Crystal, Space group, Functional, Remark, ΔE vs. Fmm2 order [meV atom⁻¹]
HgLi₂SiS₂Se₂, "Ama2, #40", PBE0, doubtful: it includes the strain energy of another functional's geometry, 8.499
Ga₂In₂Te₃S, "Cmcm, #63", DFT-PBEsol, -, 1.008